formula & system & theory & remark & result \\
\hline
gas-phase reaction AlH2Br → AlH2 + Br & - & a collision-limit estimate on ωB97M-V//PBE0-D3(BJ) & not checked against measurements & upper bound on log10(k∞/s⁻¹) at 200 °C -31.3; upper bound on log10(k∞/s⁻¹) at 300 °C -23.0; upper bound on log10(k∞/s⁻¹) at 400 °C -17.2 \\
amorphous In-Zn mixed oxide with a molar In-to-Zn ratio of 1:1 & 36 In atoms, pristine, quenched model 4 & HSE06 on r²SCAN geometries & such values missed their lab check, which had only other elements; a learned potential made the glass & all-site mean magnitude of C_Q (e²qQ/h) for ¹¹⁵In 213 MHz; mean absolute ¹¹⁵In quadrupolar coupling constant C_Q over the 13 sites coordinated by 5 O atoms 251 MHz; mean absolute ¹¹⁵In quadrupolar coupling constant C_Q over the 23 sites coordinated by 6 O atoms 191 MHz \\
one Cr atom on free-standing graphene with a single C vacancy, at 6% biaxial tension & - & RPBE on r²SCAN+rVV10 geometries & the same calculation in r2SCAN+rVV10 missed its lab check & E_b at the lowest-energy site, relative to the free atom (positive = bound) 6.84 eV; saddle-point energy for permeation relative to the free atom -5.62 eV; energy change from an adatom on the pristine sheet to the most stable site -6.52 eV; energy difference between the penetration transition state and an adatom on the pristine sheet, positive if the transition state is higher -5.30 eV \\
Ge-N bond breaking by aqueous HCl etchant on surface-oxidized Ge nitride (surface cluster model Ge(OH)3-NH2) & reactants plus 3 explicit H2O, preformed etchant complex conc. 1 M, associative mechanism & ωB97M-V/C-PCM//B3LYP-D4 & this method missed its lab check; the change with temperature is unreliable & log₁₀(k_TST/s⁻¹) per bond (80 °C, [preassociated etchant] = 1 M) 7.7 \\
dissociative electron ionisation of an isolated MoO(NH2) molecule into MoO⁺, neutral NH2 and 2 outgoing electrons & - & r²SCAN-D4//ωB97X-D3(BJ) & not checked against measurements; a ground state's spin is unsure & thermochemical threshold at 0 K 11.56 eV \\
Σ11 (441)/(-2-25)[1-10] asymmetric tilt grain boundary in rock-salt TiN & - & DFT-PBEsol & not checked against measurements & grain-boundary energy, γ_GB 2.693 J/m2 \\
otherwise H-passivated 4H-SiC(11-20) & reaction SiH4(g) → SiH3* + H* (dissociative adsorption; SiH3 goes to the C atom and H to the Si atom) at two bonded surface atoms (bare Si and bare C), surface supercell of 1.07 nm² & r²SCAN+rVV10 & - & d_Si-C (new bond, final state) 1.91 Å; d_H-Si (new bond, final state) 1.49 Å \\
substitutional P on Si sites at the (103)[010] symmetric tilt grain boundary of C11b-WSi2 & solute coverage of one atom per 1.00 nm² & DFT-r2SCAN & not checked against measurements & Rice-Wang strengthening energy per solute atom (positive = strengthening, negative = embrittling), solute in its most stable site on either fracture surface -0.93 eV; change in work of separation per unit area (solute at its most stable site on either fracture surface) -0.15 J/m2; fracture-surface segregation energy, lowest over the sites of both surfaces, relative to substitutional solute in bulk WSi2 (negative = attractive) -1.11 eV \\
the reaction (CH3)3CN* → CH3C(CH2)(CH3)N* + H* on Mo(111) & - & harmonic transition-state theory on RPBE//rev-vdW-DF2 & - & log10 k_f(200 °C) in s⁻¹ 5.5; log10 k_f(300 °C) in s⁻¹ 6.7; log10 k_f(400 °C) in s⁻¹ 7.6; 300 °C reverse rate constant per site at unit coverages, log10(k/s⁻¹) 5.4 \\
the reaction 2 Ni(Me-amd)2(g) + 1/2 Si2H6(g) → Ni2Si(s) + 4 CH3CHNCH3(g) + 4 HCN(g) + 7/2 H2(g) & Me-amd: N,N'-dimethylacetamidinate & RPBE//rev-vdW-DF2 & this method missed its lab check, putting depositions too far uphill & reaction energy without zero-point or thermal corrections 2.23 eV; reaction Gibbs energy at 200 °C with all gaseous species at partial pressures of 1 bar -4.94 eV; reaction Gibbs energy at 300 °C with all gaseous species at partial pressures of 1 bar -6.22 eV; reaction Gibbs energy at 400 °C with all gaseous species at partial pressures of 1 bar -7.49 eV \\
the gas-phase reaction GaMe(OMe)2 → Ga(OMe)2 + Me & - & r²SCAN-D4//PBE0-D3(BJ) & not checked against measurements & bond dissociation energy at 298 K (as an enthalpy) 290.8 kJ mol⁻¹ \\
the aqueous cleavage of the Si-N bond of Si(NHSiH3)2(OH)-NHSiH3 (a cluster model of silicon nitride) by HF with HCl & 3 further explicit waters, etchant at 1 mol/L, its parts already together, associative path & ωB97M-V/SMD//B3LYP-D4 & this method missed its lab check & electronic energy ΔE of the prereaction complex referenced to the free reactants -70.1 kJ mol⁻¹; relative electronic energy of TS1 (Si–F formation and 2 H transfers, separated reactants taken as zero) -56.1 kJ mol⁻¹; electronic energy ΔE of the first intermediate (an adduct) with the separated reactants as zero -106.5 kJ mol⁻¹; electronic energy of TS2 (H transfer) relative to the separated reactants -101.7 kJ mol⁻¹; electronic energy of the second intermediate (adduct) relative to the isolated reactants -123.5 kJ mol⁻¹; TS3 electronic energy (Si-N bond breaks, vs. free reactants) -104.1 kJ mol⁻¹ \\